First-principles data

Compound; Symmetry; Case; Theory; Remark; Result
Cl on O's site in amorphous In-Ga oxide (In:Ga = 3:1); -; mean over sites; DD-PBE0; "a learned potential made the glass; not checked against measurements; some sites trap no further electrons; some of its traps are shallow in r2SCAN, and may ionise in a larger cell"; E_CBM - E(-/+) -0.58 eV
tetragonal GeSi₃; P4̄m2; chromium interstitial (Crᵢ), ordered alloy; DD-RSH-CAM; "a lower state may be missing; a less sure level; may be too deep; less sure for a partly filled d or f shell; this method missed its lab check"; donor ionization energy (0/+) 0.01 eV
interstitial O₂ molecule in a-GaZnO with Ga:Zn = 5:1; -; adjacent to a void, where the charge 0 state is a triplet O₂ molecule with no metal bound to either O; hybrid DFT (HSE06); "a learned potential made the glass; not checked against measurements, and a related check on crystals missed; one site in one model"; "E_CBM - E(2-/0) 0.96 eV; E_CBM - E(-/0) 0.82 eV; E_CBM - E(2-/-) 1.11 eV"
a vacancy of B beside O on N's site in free-standing monolayer h-BN; -; -; r2SCAN+rVV10; "the conduction band edge is a weakly bound state; an unsure charge correction; such values missed their lab check"; E_CBM - E(2-/-) -0.58 eV
trigonal Te; P3₁21; substitutional bromine dopant (BrTe); hybrid DFT (HSE06); "an unsure finite-size correction; spin-orbit coupling matters here, and is left out; a charge may not be stable; this method missed its lab check"; "donor ionization energy (0/+) 0.12 eV; E_CBM - E(-/0) 0.03 eV"
N-for-O substitution in amorphous In-Zn oxide with 1 In to every 2 Zn; -; where the removed O had bonds to Zn (1.94 and 2.32 Å) and In (2.17 and 2.17 Å); DFT (r2SCAN); "a learned potential made the glass; not checked against measurements, and a related check on crystals missed; a single hole may be bound too weakly; one site in one model; includes a lasting rearrangement of the glass"; "donor ionization energy (0/+) 0.82 eV; E_CBM - E(-/0) 0.14 eV; E(0/+) - E_VBM 0.20 eV; acceptor ionization energy (-/0) 0.88 eV"
hydrogen interstitial defect in a-Sn-Zn-O, Sn/Zn = 1/1; -; sample #3, 155 atoms; HSE06 (relaxed in HSE06); "a learned potential made the glass; not checked against measurements; the RPA puts such levels lower in energy"; "charge transition level ε(+1/-1) below the CBM using the lowest-energy site of each charge state (-1 state restricted to the hydride) -1.05 eV; depth of the thermodynamic transition level ε(+1/-1) below the CBM, using the most stable site for each charge -0.27 eV"
F on O's site in amorphous In-Ga oxide (In:Ga = 1:2); -; at an O site originally bonded to Ga at 1.83 Å, In at 2.06 Å, In at 2.15 Å; DD-PBE0; "a learned potential made the glass; not checked against measurements; one site in one model; one of its charges may have a lower form; it settled at another place or with other bonds; includes a lasting rearrangement of the glass"; E_CBM - E(-/+) 0.25 eV
interstitial H in amorphous In-Hf-Zn oxide (In:Hf:Zn = 3:1:2); -; 145-atom sample no. 2; HSE06 (relaxed in HSE06); "a learned potential made the glass; not checked against measurements; the RPA puts such levels lower in energy"; "charge transition level ε(+1/-1) below the CBM using the lowest-energy site of each charge state (-1 state restricted to the hydride) -0.67 eV; depth of the thermodynamic transition level ε(+1/-1) below the CBM, using the most stable site for each charge -0.58 eV"
hydrogen interstitial defect in a-In-Ti-O, In/Ti = 5/1; -; sample #3, 155 atoms; DFT (r2SCAN); "a learned potential made the glass; not checked against measurements; the RPA puts such levels lower in energy"; "charge transition level ε(+1/-1) below the CBM using the lowest-energy site of each charge state (-1 state restricted to the hydride) -0.95 eV; depth of the thermodynamic transition level ε(+1/-1) below the CBM, using the most stable site for each charge -0.60 eV"
2H-MoS₂; P6₃/mmc; boron-on-molybdenum substitution (BMo); hybrid DFT (HSE06); not checked against measurements; E_CBM - E(2-/-) 0.30 eV
nitrogen substituting for oxygen in amorphous InGaZnO₄ generated with a cooling rate of 270 K/ps; -; where the host O atom was bonded to Ga at 1.87 and 1.92 Å, to In at 2.18 Å and to Zn at 2.22 Å; hybrid DFT (HSE06); "a learned potential made the glass; not checked against measurements, and a related check on crystals missed; a single hole may be bound too weakly; one site in one model; may include the glass's own relaxation; includes a lasting rearrangement of the glass"; "donor ionization energy (0/+) 0.55 eV; E(0/+) - E_VBM 1.76 eV"
N-for-O substitution in amorphous Ga-Zn oxide with 2 Ga to every 1 Zn; -; O site originally coordinated by two Ga at 1.83 and 1.84 Å and one Zn at 2.02 Å; HSE06 (relaxed in HSE06); "a learned potential made the glass; not checked against measurements, and a related check on crystals missed; the RPA puts such levels lower in energy; one site in one model"; E_CBM - E(-/+) 1.36 eV
missing oxygen atom in amorphous In-Zn oxide with an In-to-Zn atomic ratio of 5:1; -; sample #2, 174 atoms; HISS; "a learned potential made the glass; not checked against measurements"; depth of the thermodynamic transition level ε(+2/0) below the CBM, using the most stable site for each charge -0.17 eV
N on O's site in amorphous In-Ga oxide (In:Ga = 1:5); -; mean over sites; HISS; "a learned potential made the glass; not checked against measurements, and a related check on crystals missed"; "E_CBM - E(-/+) 1.65 eV; E(-/+) - E_VBM 2.51 eV"
V_O containing one H in amorphous In_4Ga_1Sn_1O_x; -; site average; HSE06 (relaxed in HSE06); "a learned potential made the glass; not checked against measurements; the RPA puts such levels lower in energy; some of its traps are shallow in r2SCAN, and may ionise in a larger cell; leaves out sites that trap nothing; at some sites another trap is over 1 eV lower"; "E_CBM - E(-/+) -0.87 eV; E_CBM − ε(+1/-1), with any energy-lowering hop made in each charge state -1.09 eV"
hydrogen interstitial defect in a-In-Ta-O, In/Ta = 5/1; -; site average; HISS; "a learned potential made the glass; not checked against measurements; single trapped electrons weren't searched, and may be lower in hybrids; some of its traps are shallow in r2SCAN, and may ionise in a larger cell"; "E_CBM - E(-/+) -0.25 eV; E_CBM − ε(+1/-1), with any energy-lowering hop made in each charge state -0.28 eV"
oxygen interstitial defect in a-Ga-Zn-O, Ga/Zn = 1/2; -; site hosting a peroxide anion at net defect charge 0, cation–O distances 1.89 Å (Ga) and 1.98 Å (Zn) for one atom, 1.96 and 1.98 Å (both Zn) for the other; DFT (r2SCAN); "a learned potential made the glass; not checked against measurements, and a related check on crystals missed; a single hole may be bound too weakly; one site in one model; includes a lasting rearrangement of the glass; a lower form of another sort isn't counted"; "E_CBM - E(2-/-) 1.42 eV; E(2-/-) - E_VBM 0.27 eV"
chlorine-on-oxygen substitutional defect in amorphous indium-gallium-zinc oxide (In:Ga:Zn molar ratio of 3:1:1); -; site: O, original bonds: O–In 2.06 Å, O–In 2.06 Å, O–In 2.17 Å; HISS; "a learned potential made the glass; not checked against measurements; one site in one model; one of its charges may have a lower form; includes a lasting rearrangement of the glass"; E_CBM - E(-/+) -0.53 eV
oxygen interstitial defect in a-Ga-Zn-O, Ga/Zn = 1/1; -; site average; HISS; "a learned potential made the glass; not checked against measurements, and a related check on crystals missed"; "E_CBM - E(2-/0) 1.85 eV; E(2-/0) - E_VBM 2.00 eV"
oxygen interstitial defect in a-In-Zn-O, In/Zn = 2/1; -; at a site where it rests at charge 0 as a peroxide ion, with O bonded to Zn at 2.02 Å, In at 2.31 Å, and O bonded to In at 2.12 Å, Zn at 2.15 Å, Zn at 2.16 Å; DFT (r2SCAN); "a learned potential made the glass; not checked against measurements, and a related check on crystals missed; a single hole may be bound too weakly; one site in one model; includes a lasting rearrangement of the glass; a lower form of another sort isn't counted"; "E_CBM - E(2-/-) 0.63 eV; E(2-/-) - E_VBM 0.15 eV"
ZrO2; Pca21; Y on Zr's site; DD-RSH-CAM; this method missed its lab check; E_CBM - E(-/+) 4.95 eV
interstitial oxygen in amorphous indium gallium zinc oxide (In:Ga:Zn = 2:1:3); -; at a site where it rests at charge 0 as a peroxide ion, with O bonded to Zn at 2.01 Å, Ga at 2.13 Å, Zn at 2.39 Å, and O bonded to Zn at 1.98 Å, Zn at 2.09 Å, In at 2.50 Å; hybrid DFT (HSE06); "a learned potential made the glass; not checked against measurements, and a related check on crystals missed; a single hole may be bound too weakly; one site in one model"; "E_CBM - E(-/0) 0.08 eV; acceptor ionization energy (-/0) 2.03 eV"
interstitial hydrogen in amorphous indium silicon zinc oxide (In:Si:Zn = 3:1:2); -; sample #2, 145 atoms; hybrid DFT (HSE06); "a learned potential made the glass; not checked against measurements; the RPA puts such levels lower in energy"; "charge transition level ε(+1/-1) below the CBM using the lowest-energy site of each charge state (-1 state restricted to the hydride) -0.71 eV; depth of the thermodynamic transition level ε(+1/-1) below the CBM, using the most stable site for each charge -0.55 eV"